Simulation summary

* vacancy-ordered double perovskite Rb2HfCl6 (space group Fm-3m), (111) surface, 5.8 Å film: PBEsol conduction band minimum below the vacuum level 2.72 eV
* Al6P5Sb (space group C2), neutral P-on-Al antisite (site 2 of 3), 36-atom cell: HSE06 calculated largest gap near EF 1.052 eV, calculated E_LUMO − E_HOMO 0.536 eV
* ZnInNO (space group Pca21, no. 29): r2SCAN+D3(BJ)-ATM calculated VBM–CBM gap 0.53 eV
* Pt2AuZn6 (space group C2/m, no. 12): HSE12s DOS within ~0.2 eV of EF 0.217 states/eV per atom
* Fe3Co2Ni7(001) slab (space group C2, no. 5), 18.1 Å film: BEEF-vdW (remark: doubtful) degree of spin polarisation around EF -59.65 %
* SmScO3 (space group Pnma), (100) surface, 5.7 Å film: HISS largest on-site spin moment 4.869 μB
* Al2B2P3Sb (space group R3m, no. 160): HLE17 calculated VBM–CBM gap 1.02 eV
* Mg2ZnO3 (space group Cmmm, no. 65): r2SCAN-L (remark: doubtful: it includes the strain energy of another functional's geometry) formation energy per atom -2.43 eV/atom
* Cd2SnS2Se (space group P3m1, no. 156), neutral Se on the S site (Se_S) (next to 6 Cd), 24-atom cell, from the pure elements: LDA (remark: doubtful: it includes the strain energy of another functional's geometry) formation enthalpy 0.12 eV
* Fe5Co2Ni (space group Pm, no. 6), neutral Co vacancy (V_Co) (8-fold site), 32-atom cell: r2SCAN mean radial shift ⟨Δr⟩ of the defect's first neighbours (negative if inward) -0.053 angstrom, largest atomic shift in the host crystal 0.126 angstrom
* Ti2AlC MAX phase (space group P63/mmc, no. 194): HISS DOS within ~0.4 eV of EF 0.242 states/eV per atom
* PbNbF6(110) slab (space group Fm-3m, no. 225), 9.4 Å film: PBEsol surface energy per unit area 0.21 J/m²
* IrPtGe (space group F-43m, no. 216), neutral Pt self-interstitial (Pt_i), 24-atom cell: PBEsol DOS within ~0.4 eV of EF 0.340 states/eV per atom
* Be2Zn2TeS3 (space group Cm, no. 8): PBEsol harmonic mean of the directional hole effective masses 0.338 m₀, VRH shear modulus G 37.94 GPa, E_Hill 97.14 GPa, highest Γ-point phonon frequency of the simulation cell 527.1 1/cm, E_mix (ref. BeZnTe2 and BeZnS2, both R3m) 98.61 meV/atom, νH 0.280
* RhCo2Ni3Al6 (space group P4/mmm, no. 123), neutral Co vacancy (V_Co), 48-atom cell: BEEF-vdW DOS within ~0.4 eV of EF 0.460 states/eV per atom, degree of spin polarisation around EF 3.87 %, net magnetic moment of the simulation cell (spin only) 3.393 μB, largest on-site spin moment 0.543 μB
* Sn6Te5 (space group C2/m, no. 12): r2SCAN mean separation ⟨d⟩ between tellurium and its 6 closest neighbors 3.167 angstrom
* MnNi2Al3 (space group P4/mmm): r2SCAN+rVV10 DOS within ~0.4 eV of EF 0.441 states/eV per atom, degree of spin polarisation around EF 0.19 %, largest on-site spin moment 3.098 μB
* Ag4SiGeTe6 (space group Cm, no. 8): HSE06 average volume per atom 31.1 A^3/atom
* Sc3C2Sb (space group P63/mmc, no. 194), Nb on the Sc site (Nb_Sc) (3-fold site), 1 in 18: r2SCAN-L (remark: doubtful: the cells may differ in a second way, such as a distortion that only some of them made, so their differences needn't come from the stated change) DOS within ~0.4 eV of EF 0.348 states/eV per atom
* SrY2Te4 (space group Cmcm, no. 63): GW (G0W0@r2SCAN) calculated largest gap near EF 1.303 eV, calculated E_LUMO − E_HOMO 1.303 eV
* Pt3Pd (space group P63/mmc, no. 194): LDA (remark: doubtful: it includes the strain energy of another functional's geometry) formation energy per atom 0.05 eV/atom
* CuC2NH2Br, Te on the Br site (Te_Br) in a sheet, 16.7% Te: HSE06 (remark: doubtful) conduction band minimum below the vacuum level 4.06 eV
* TiRu2Si, (110) thin film, about 15 Å thick, with Sn for the outermost Si: HSE06 calculated VBM–CBM gap 0.00 eV
* KNaZn3O4 (space group Cm), neutral Zn vacancy (site 3 of 3), 27-atom cell, from the pure elements: HSE06 (remark: doubtful: it includes the strain energy of another functional's geometry) formation enthalpy 5.94 eV
* Zr2Pt3S5Se5 (space group P3m1, no. 156): r2SCAN+D3(BJ) a 3.668 angstrom, unit-cell edge length c 27.93 angstrom
* Y2PtTe (space group R-3m), (11-20) surface, 10.2 Å film: r2SCAN+SOC work function φ 3.41 eV
* RhNiCu2(010) slab (space group C2/m, no. 12), 5.1 Å film: HSE06 magnetization M 0.49 μB/atom
* RuCoNiAl (space group I-4m2): r2SCAN DOS within ~0.4 eV of EF 0.689 states/eV per atom, degree of spin polarisation around EF -38.20 %, largest on-site spin moment 1.962 μB
* YZnNiGe2(100) slab (space group I-4m2, no. 119), 8.0 Å film: r2SCAN surface energy per unit area 1.38 J/m²
* Mn3Ni(10-10) slab (space group P63/mmc, no. 194), 4.3 Å film: r2SCAN surface energy per unit area 2.92 J/m²
* Hf8C5N3 (space group R-3m, no. 166), neutral C vacancy (V_C) (site 1 of 3), 32-atom cell, from the pure elements: HSE06 (remark: doubtful: it includes the strain energy of another functional's geometry) formation enthalpy 1.98 eV
* Mg2Pt9Ag (space group P4/mmm, no. 123), In on the Mg site (In_Mg), 1 in 8: r2SCAN energy of substitution 0.94 eV